Al<sub>5</sub>N<sub>4</sub>Sb (space group R3m, No. 160) / vdW-DF-cx (remark: doubtful: it includes the strain energy of another functional's geometry) / enthalpy of formation: -1.1 eV atom⁻¹
CdMnS2 (space group Pmm2) / AK13 (remark: not the ground state) / electron effective mass: 0.26 mₑ
Hg<sub>2</sub>Ag<sub>3</sub> (space group C2/m, No. 12) / HISS / volume per atom: 19 Å3/atom
Cd3Mn3S2Se4 (space group P-3m1) / PET-OMat-S (machine-learned potential) (remark: not the ground state) / volume per atom: 21 Å3/atom
BaSrTiSeS3 (space group P21) / DFT (r2SCAN) (remark: doubtful: two programs disagree under PBEsol) / volume per atom: 28 Å3/atom
Cu<sub>3</sub>Rh<sub>2</sub>Pt (space group P3m1, No. 156), on the lattice of Ru3Rh2Pt / vdW-DF-C09 / near-Fermi-level density of states (DOS, window half-width ≈ 0.2 eV): 1.263 states/eV per atom / largest single-site spin moment (m<sub>max</sub>): 0.003 μ_B
Ru<sub>4</sub>RhAl<sub>5</sub> (space group P4/m, No. 83) / PET-OMAD-S (machine-learned potential) (remark: without LO-TO splitting) / maximum zone-center phonon frequency (no LO-TO splitting): 351 1/cm
ordered In<sub>0.5</sub>Ga<sub>0.5</sub>Bi (space group P3m1, No. 156) / DFT (r2SCAN) / volume per atom: 35 Å3/atom
WCu<sub>2</sub>Ni (space group Pmmm, No. 47) / hybrid DFT (HSE06) / near-Fermi-level density of states (DOS, window half-width ≈ 0.2 eV): 0.462 states/eV per atom / Voigt–Reuss–Hill shear modulus: 46.11 GPa / VRH Young's modulus: 128.4 GPa / isotropic Poisson ratio (VRH): 0.393 / longitudinal acoustic velocity (polycrystalline average): 4.609 km s⁻¹ / polycrystalline shear wave velocity: 1.939 km s⁻¹
Cs<sub>2</sub>BaCd<sub>2</sub>Se<sub>4</sub> (space group C2/m, No. 12), +3.6% uniaxial strain along [100], other dimensions held / GLLB-SC / calculated band gap: 3.2 eV
GeSi2 (space group P-3m1), at 1 GPa / B3PW91 / calculated minimum vertical band gap: 2.422 eV
YNbN<sub>2</sub> (space group P6<sub>3</sub>/mmc, No. 194), +3% biaxial strain in the (0001) plane / DFT (r2SCAN) (remark: without LO-TO splitting) / maximum zone-center phonon frequency (no LO-TO splitting): 652 1/cm
KMg<sub>2</sub>BO<sub>3</sub>Br<sub>2</sub> (space group R32, No. 155) / MS1 / m<sub>h</sub>* (harmonic average over directions): 2.418 mₑ
CdHgIn<sub>2</sub>F<sub>10</sub> (space group P-1, No. 2) / DFT (r2SCAN) / electron effective mass: 0.48 mₑ
YHOSe (space group P21/m) / DFT (PBEsol) / lowest ω<sub>opt</sub>(Γ) (< 0 if imaginary): 92.23 1/cm / average ε<sub>∞</sub>: 5.670 / long-wavelength refractive index n<sub>∞</sub> averaged over polarisation directions: 2.381
Ti<sub>2</sub>Sn<sub>3</sub>C<sub>5</sub> (space group R3m, No. 160) / PET-OMAD-S (machine-learned potential) / Voigt–Reuss–Hill shear modulus: 65.24 GPa / VRH Young's modulus: 169.6 GPa / elastic stiffness constant C<sub>11</sub>: 242.9 GPa / elastic stiffness constant C<sub>12</sub>: 113.9 GPa / elastic stiffness constant C<sub>13</sub>: 90.24 GPa / elastic stiffness constant C<sub>33</sub>: 204.3 GPa
Cd5S3Se2 (space group I-4m2) / DD-RSH-CAM / calculated minimum vertical band gap: 2.168 eV
LaAg (space group Pm-3m, No. 221), on the lattice of LaIn / DFT (r2SCAN) / mean nearest-neighbour distance: 3.427 angstrom / average distance from the Ag site to its 8 nearest neighbors: 3.427 angstrom
Pb<sub>2</sub>SiS<sub>4</sub> (space group Ama2, No. 40) / GLLB-SC / m<sub>h</sub>* (harmonic average over directions): 1.443 mₑ
Na<sub>2</sub>LiAg<sub>2</sub>AuC<sub>6</sub> (space group C2, No. 5) / DFT (PBEsol) / average ε<sub>∞</sub>: 4.088 / long-wavelength refractive index n<sub>∞</sub> averaged over polarisation directions: 2.022
RaAu<sub>2</sub>I<sub>6</sub> (space group I4/mmm, No. 139) / SCAN+rVV10 (remark: doubtful: the cell's symmetry or starting geometry may have kept it from a lower structure) / near-Fermi-level density of states (DOS, window half-width ≈ 0.2 eV): 0.385 states/eV per atom
NaMoTl2F6 (space group Fm-3m) / GW (G0W0@r2SCAN) / calculated band gap: 3.5 eV
GaAl<sub>2</sub>As<sub>2</sub>Sb (space group Cm, No. 8) / DFT (r2SCAN) (remark: without LO-TO splitting) / maximum zone-center phonon frequency (no LO-TO splitting): 355 1/cm
CSi<sub>7</sub> (space group P-4m2, No. 115) / hybrid DFT (HSE06) (remark: doubtful) / calculated band gap: 0.3 eV
Mg3ZnS3Te (space group R3m) / HISS / electron effective mass: 0.30 mₑ
YZn<sub>3</sub>InO<sub>6</sub> (space group R3m, No. 160), on the lattice of ScZn3InO6 / PBE0 / calculated band gap: 2.7 eV
La4Mg3Ga (space group R-3m) / DFT (PBEsol) / lowest ω<sub>opt</sub>(Γ) (< 0 if imaginary): 65.89 1/cm
YPd2Ge2 (space group I4/mmm), +1% uniaxial strain along [100] / hybrid DFT (HSE06) / calculated band gap: 0.0 eV
L10 MnAl, -2.4% biaxial strain in the (110) plane, other dimensions held / r2SCAN+SOC / near-Fermi-level density of states (DOS, window half-width ≈ 0.2 eV): 0.479 states/eV per atom / largest single-site spin moment (m<sub>max</sub>): 2.711 μ_B / maximum absolute m<sub>orb</sub> over all atomic sites: 0.014 μ_B [experimental value: unstrained MnAl (τ, P4/mmm): ordered moment = 1.94 μB (for Mn)]
HfW<sub>2</sub>NbSi<sub>4</sub> (space group Pm, No. 6) / TM (remark: doubtful: it includes the strain energy of another functional's geometry) / enthalpy of formation: -0.5 eV atom⁻¹
LaBr<sub>2</sub> (space group R3m, No. 160), +2.4% biaxial strain in the (0001) plane / vdW-DF-cx / lowest ω<sub>opt</sub>(Γ) (< 0 if imaginary): 93.35 1/cm
SrGaH<sub>5</sub> (space group P2<sub>1</sub>, No. 4), on the lattice of BaGaH5 / DFT (r2SCAN) / lowest ω<sub>opt</sub>(Γ) (< 0 if imaginary): 39.74 1/cm / average ε<sub>∞</sub>: 3.519 / long-wavelength refractive index n<sub>∞</sub> averaged over polarisation directions: 1.876